According to r2SCAN, BePb2SnTe4 (space group P2/m) has an electronic density of states near the Fermi level (within about 0.2 eV) of 0.061 states/eV per atom.

At the OFR2 level, tetragonal Ta-Mo compound Ta5Mo2 (space group #139) shows an electronic density of states near the Fermi level (within about 0.2 eV) of 1.010 states/eV per atom.

At the AM05 level, trigonal InAl3N2As2 (space group #156) ((11-20) plane strained biaxially by +1%, remaining dimensions unchanged) shows an electronic density of states near the Fermi level (within about 0.2 eV) of 0.088 states/eV per atom.

According to LDA, tetragonal Pd-Ni-Ga compound PdNi2Ga (space group #123) has an electronic density of states near the Fermi level (within about 0.2 eV) of 1.024 states/eV per atom, an average vF of 2.407 10⁵ m/s, a degree of spin polarisation around EF of -32.39 % and a largest local spin magnetic moment μ_spin of 0.306 μB.

At the AM05 level, rhombohedral Sc3C (scandium carbide) (space group #167) shows an electronic density of states near the Fermi level (within about 0.2 eV) of 1.420 states/eV per atom.

At the LDA level, tetragonal Hf-Ti-Cu compound HfTi3Cu2 (space group #99) shows an electronic density of states near the Fermi level (within about 0.2 eV) of 0.616 states/eV per atom.

At the r2SCAN level, Cu3Au-type Pt3Pb shows an electronic density of states near the Fermi level (within about 0.2 eV) of 0.276 states/eV per atom and an average vF of 3.064 10⁵ m/s.

According to r2SCAN, monoclinic VSi3C4 (space group #8) has an electronic density of states near the Fermi level (within about 0.2 eV) of 0.246 states/eV per atom, a degree of spin polarisation around EF of 99.30 % and a largest local spin magnetic moment μ_spin of 0.824 μB.

At the MVS level, SrGaB2O6 (space group R-3) (-0.5% biaxial strain in the (0001) plane) shows an electronic density of states near the Fermi level (within about 0.2 eV) of 0.702 states/eV per atom.

According to HSE03, ZrAuCuIn (space group F-43m) (on the lattice of ZrIrCuIn) has an electronic density of states near the Fermi level (within about 0.2 eV) of 0.315 states/eV per atom and an average vF of 7.311 10⁵ m/s.

According to PBEsol, trigonal TaNb2Si2C5 (space group #156) has an electronic density of states near the Fermi level (within about 0.2 eV) of 0.336 states/eV per atom, a G_Hill of 83.16 GPa, a modulus of elasticity (Hill average) of 220.4 GPa, an elastic stiffness c11 of 356.7 GPa, an elastic stiffness c12 of 115.7 GPa and an elastic stiffness c13 of 135.4 GPa.

At the r²SCAN-L level, orthorhombic HfTi2AlC4 (hafnium titanium aluminum carbide) (space group #47) shows an electronic density of states near the Fermi level (within about 0.2 eV) of 0.371 states/eV per atom.